Calculated properties

Crystal & Space group & Case & Theory & Remark & Result & lab value \\
\hline
BaPbSn$_2$O$_6$ & P4/mmm, #123 & - & LDA & - & enthalpy of formation -2.2 eV per atom & - \\
Sr2ZnWO6 & P21/c & +1.5% biaxial strain in the (001) plane, other dimensions held & PBE & - & mean nearest-neighbor separation 2.088 Å; shortest W nearest-neighbour distance 1.943 Å; d$_{max}$ from W to its first coordination shell 1.948 Å & - \\
SiGe & Pmma, #51 & -1% (100) biaxial strain & PBEsol & - & lowest zone-centre optic mode frequency (negative when imaginary) 90.12 cm⁻¹ & - \\
AuCuSb$_2$ & P$\bar{3}$m1, #164 & - & PBEsol & - & atomic volume 21 Å³ per atom & - \\
Ba$_2$ZrNbO$_6$ & P4/mmm, #123 & - & SevenNet-0 (machine-learned potential) & without LO-TO splitting & top zone-centre optical mode 594 cm⁻¹ & - \\
MgCdSn2O4 & Pm & - & PBE & - & atomic volume 17 Å³ per atom & - \\
Bi$_2$O$_2$Se & I4/mmm, #139 & - & HSE06 & - & computed E$_g$^dir 2.004 eV & - \\
SnPbSi$_2$O$_8$ & Pm, #6 & - & PBEsol & - & computed E$_g$^dir 0.808 eV & - \\
paraelectric LiNbO3 & R-3c & - & PBE & - & computed E$_g$^dir 2.684 eV & LiNbO3 (R3c): smallest direct gap = 4.0 eV (single crystal, 298 K, direct transition) \\
AuCu$_6$ & R$\bar{3}$m, #166 & -1% axial strain in the [0001] direction & PBEsol & doubtful & mean transverse strain ε$_{trans}$ 0.297 % & - \\
AlCu & P4/mmm, #123 & - & PBEsol & - & K$_0$ 125 GPa & - \\
Cd$_5$Mg$_5$S$_2$Se$_8$ & Cm, #8 & - & PET-MAD-S 1.6 (machine-learned potential) & - & enthalpy of formation -1.1 eV per atom & - \\